At the HSE06 at r2SCAN's lattice level, the hydrogen-aluminum pair (H_i–Al_Si) in 4H-SiC (space group P6_3mc, hexagonal) (4H polytype, charge 0, Cs symmetry, local vibrational mode: the 2nd highest of 4, a bend or wag of H across its bond to C) shows a ν_harm of 1347 1/cm.
According to r2SCAN+rVV10, a gain peak (mostly the wag of CH2 bonded to C and Si) in the infrared difference spectrum (after less before, reacting groups only, field normal to the surface, 20 cm-1 line width) of the step O-H* + Si(nPr)(OMe)3 → O-Si(nPr)(OMe)2* + MeOH on amorphous SiO2 with 4.1 OH per nm² (1.5 nm² cell) (remark: such values missed their lab check in r2SCAN+rVV10; one small patch, and a learned potential made the glass; the product may have lower forms) has a ν̃_harm of 1231 1/cm.
According to PBEsol, the band of the Si-O stretch of O bonded to two Hf and Si (mixed with the skeletal bend at Si bonded to three C and O; one mode per cell) at the reacting site after the step O-H* + SiMe3(NMe2) → O-SiMe3* + HNMe2 on hydroxylated monoclinic HfO2(-111), with 2.3 terminal OH and 2.3 bridging OH per nm² (1.3 nm² cell) (remark: such values missed their lab check in r2SCAN+rVV10; the product may have lower forms) has a ν̃_harm of 870 1/cm.
According to RPBE at r2SCAN's lattice, the hydrogen-zirconium pair (H_i–Zr_Al) in alpha-Al2O3 (charge -1, C3 symmetry, local vibrational mode: the highest of 2, mainly a stretch of Zr-H) has a ν_harm of 2306 1/cm.
At the RPBE level, the phosphorus-nitrogen pair (P_Ge–N_Ge) in Ge (at the measured lattice, charge 0, C3v symmetry, local vibrational mode: the highest of 3, 2-fold degenerate) shows a harmonic wavenumber for a supercell of 64 lattice sites with single-k-point sampling of 573 1/cm.
At the PBEsol level, the band of the bend of OH bonded to Ga (mixed with the wag of OH2 bonded to Ga; the higher in wavenumber of 2 such; 7 modes per cell) on OH/H2O-terminated GaN(0001) (3:1 ratio, all surface Ga atoms capped) (computational cell 1.0 nm² in area) (remark: the slab has an unscreened polarization field) shows an intensity-weighted band center in the harmonic approximation of 990 1/cm.
At the rev-vdW-DF2 level, the band of the symmetric C-H stretch of CH3 bonded to N (the lower in wavenumber of 2 such; 3 modes per cell) at the reacting site after the step Hf(NEtMe)4 → Hf(NEtMe)3* + NEtMe* on pristine Si(100) in the p(2×2) asymmetric-dimer structure (computational cell 1.2 nm² in area) (remark: the product may have lower forms) shows an intensity-weighted band center in the harmonic approximation of 2856 1/cm.
At the r2SCAN level, the hydrogen-nitrogen pair (H_i–N_As) in GaAs (charge +1, C3v symmetry, local vibrational mode: the 4th highest of 4) shows a ν_harm of 398 1/cm, a harmonic wavenumber with deuterium substituted for the hydrogen atom of the defect of 388 1/cm and a harmonic wavenumber after ¹⁴N → ¹⁵N isotopic substitution at the defect N atom of 387 1/cm.
According to rev-vdW-DF2, the band of the antisymmetric N-H stretch of NH2 bonded to Si (2 modes per cell) at the reacting site after the step N-H* + Hf(NEtMe)4 → N-Hf(NEtMe)3* + HNEtMe on (0001)-oriented β-Si3N4 with 6.0 NH2 and 6.0 NH surface species per nm² (computational cell 1.5 nm² in area) (remark: such values missed their lab check in r2SCAN+rVV10; the product may have lower forms) has an intensity-weighted band center in the harmonic approximation of 3475 1/cm.
At the ωB97X-D3(BJ) level, gaseous IrOI2⁺ (singlet, cation of: diiodooxoiridium) (remark: a ground state's spin is unsure) shows a mode 1 harmonic frequency (6 modes sorted low to high) of 70 1/cm, a mode 2 harmonic frequency (6 modes sorted low to high) of 128 1/cm, a mode 3 harmonic frequency (6 modes sorted low to high) of 167 1/cm, a mode 4 harmonic frequency (6 modes sorted low to high) of 248 1/cm, a mode 5 harmonic frequency (6 modes sorted low to high) of 263 1/cm and a mode 6 harmonic frequency (6 modes sorted low to high) of 1089 1/cm.
According to ωB97X-D3(BJ), gaseous ZnHBr⁻ (doublet, anion of: bromohydridozinc) has a mode 1 harmonic frequency (3 modes sorted low to high) of 194 1/cm, a mode 2 harmonic frequency (3 modes sorted low to high) of 437 1/cm and a mode 3 harmonic frequency (3 modes sorted low to high) of 1513 1/cm.
According to rev-vdW-DF2, the band of the bend of SH bonded to three Zn (mixed with the rock of SH2 bonded to Zn; bend of SH bonded to Zn; 5 modes per cell) on zincblende ZnS(110) surface with one H2S adsorbed per surface Zn atom and 1/3 of the molecules dissociated to SH + H (computational cell 1.2 nm² in area) has an intensity-weighted band center in the harmonic approximation of 574 1/cm.